First-principles data

compound  space group  functional  result
Ta3Nb2W4  #12  DFT-r2SCAN  minimum W–W interatomic distance 2.73 Å; minimum Nb–Nb interatomic distance 2.76 Å; distance between the nearest tantalum and tungsten atoms 2.77 Å; distance between the nearest tantalum and niobium atoms 2.81 Å
C6H8N2O2  P21/c  r2SCAN+rVV10  distance between the nearest carbon and hydrogen atoms 1.08 Å; distance between the nearest oxygen and nitrogen atoms 1.29 Å; distance between the nearest carbon and nitrogen atoms 1.36 Å
SrAs2O6  #15  DFT-r2SCAN  distance between the nearest arsenic and oxygen atoms 1.65 Å; distance between the nearest strontium and oxygen atoms 2.58 Å
CaCoCl4  #63  r2SCAN+U+rVV10  distance between the nearest cobalt and chlorine atoms 2.26 Å; distance between the nearest calcium and chlorine atoms 2.69 Å
Zr8C3ON4  #166  DFT-r2SCAN  distance between the nearest zirconium and nitrogen atoms 2.26 Å; distance between the nearest zirconium and carbon atoms 2.30 Å; distance between the nearest zirconium and oxygen atoms 2.37 Å
Ca2EuCu2O4Cl2  #139  r2SCAN+U  distance between the nearest copper and oxygen atoms 1.96 Å; distance between the nearest calcium and oxygen atoms 2.51 Å; distance between the nearest europium and oxygen atoms 2.53 Å; distance between the nearest copper and chlorine atoms 2.74 Å
C24H28LiN8PrS4  I-4  r2SCAN+rVV10  distance between the nearest carbon and hydrogen atoms 1.08 Å; distance between the nearest carbon and nitrogen atoms 1.34 Å; distance between the nearest carbon and sulfur atoms 1.72 Å; distance between the nearest lithium and nitrogen atoms 2.29 Å; distance between the nearest praseodymium and nitrogen atoms 2.67 Å
MgAu6In  #139  DFT-r2SCAN  distance between the nearest magnesium and gold atoms 2.81 Å; minimum Au–Au interatomic distance 2.85 Å; distance between the nearest gold and indium atoms 2.89 Å
SnAsI5  #2  r2SCAN+rVV10  distance between the nearest arsenic and iodine atoms 2.59 Å; distance between the nearest tin and iodine atoms 2.95 Å
CaCo3Rh3As4  #187  DFT-r2SCAN  distance between the nearest cobalt and arsenic atoms 2.37 Å; distance between the nearest rhodium and arsenic atoms 2.41 Å; distance between the nearest calcium and arsenic atoms 2.90 Å
CeAm3O8  R-3m  DFT-r2SCAN  distance between the nearest americium and oxygen atoms 2.31 Å; distance between the nearest cerium and oxygen atoms 2.34 Å
Ca5Cu2Sn  #140  DFT-r2SCAN  minimum Cu–Cu interatomic distance 2.37 Å; distance between the nearest calcium and copper atoms 3.09 Å; distance between the nearest calcium and tin atoms 3.32 Å
V2Ru5Si  #55  DFT-r2SCAN  distance between the nearest ruthenium and silicon atoms 2.43 Å; distance between the nearest vanadium and ruthenium atoms 2.49 Å
Yb3Sn5  #63  DFT-r2SCAN  minimum Sn–Sn interatomic distance 3.04 Å; distance between the nearest ytterbium and tin atoms 3.07 Å
CoPd3Cu  #12  DFT-r2SCAN  minimum Co–Co interatomic distance 2.43 Å; distance between the nearest cobalt and palladium atoms 2.53 Å; minimum Cu–Cu interatomic distance 2.59 Å; distance between the nearest palladium and copper atoms 2.60 Å
Au4Ge  #65  DFT-r2SCAN  distance between the nearest gold and germanium atoms 2.63 Å
MnGaSe3  Pnma  DFT-r2SCAN  distance between the nearest gallium and selenium atoms 2.41 Å; distance between the nearest manganese and selenium atoms 2.57 Å
Tl3YCl6  #5  r2SCAN+rVV10  distance between the nearest yttrium and chlorine atoms 2.64 Å; distance between the nearest thallium and chlorine atoms 3.08 Å
La2YZrO  #123  r2SCAN+rVV10  distance between the nearest yttrium and oxygen atoms 2.29 Å; distance between the nearest lanthanum and oxygen atoms 2.61 Å; distance between the nearest lanthanum and zirconium atoms 3.47 Å
BaAgZnGe2  I-4m2  DFT-r2SCAN  minimum Ge–Ge interatomic distance 2.57 Å; distance between the nearest silver and germanium atoms 2.68 Å; distance between the nearest zinc and germanium atoms 2.68 Å; distance between the nearest barium and germanium atoms 3.46 Å
Ta6MoFe5  #65  DFT-r2SCAN  distance between the nearest tantalum and iron atoms 2.64 Å; distance between the nearest tantalum and molybdenum atoms 2.69 Å
CrAuAl2  #123  DFT-r2SCAN  distance between the nearest gold and aluminum atoms 2.75 Å; distance between the nearest chromium and aluminum atoms 2.75 Å
VFe2Pd6  #12  DFT-r2SCAN  distance between the nearest vanadium and palladium atoms 2.61 Å; distance between the nearest iron and palladium atoms 2.66 Å
Cs2Ni2PdS4  #69  r2SCAN+rVV10  distance between the nearest nickel and sulfur atoms 2.21 Å; distance between the nearest palladium and sulfur atoms 2.35 Å; distance between the nearest cesium and sulfur atoms 3.49 Å
YRhSi3  I4mm  DFT-r2SCAN  distance between the nearest rhodium and silicon atoms 2.32 Å; distance between the nearest yttrium and silicon atoms 3.05 Å
La3Ru2In2  #62  DFT-r2SCAN  distance between the nearest lanthanum and ruthenium atoms 2.38 Å; distance between the nearest ruthenium and indium atoms 2.80 Å; distance between the nearest lanthanum and indium atoms 3.32 Å
Ca2PdGa  P21/m  DFT-r2SCAN  distance between the nearest palladium and gallium atoms 2.50 Å; distance between the nearest calcium and palladium atoms 3.06 Å; distance between the nearest calcium and gallium atoms 3.10 Å
LaPd2Al4  #62  DFT-r2SCAN  distance between the nearest palladium and aluminum atoms 2.45 Å; distance between the nearest lanthanum and aluminum atoms 3.28 Å
Ce6PaO12  #148  r2SCAN+U  distance between the nearest protactinium and oxygen atoms 2.19 Å; distance between the nearest cerium and oxygen atoms 2.31 Å
Sc3Mg2Zr  #123  DFT-r2SCAN  distance between the nearest scandium and magnesium atoms 3.18 Å; distance between the nearest scandium and zirconium atoms 3.18 Å
VNiPt6  P4/mmm  DFT-r2SCAN  minimum Pt–Pt interatomic distance 2.72 Å; distance between the nearest vanadium and platinum atoms 2.72 Å; distance between the nearest nickel and platinum atoms 2.74 Å
YCuTe2  #62  r2SCAN+rVV10  distance between the nearest copper and tellurium atoms 2.55 Å; distance between the nearest yttrium and tellurium atoms 2.97 Å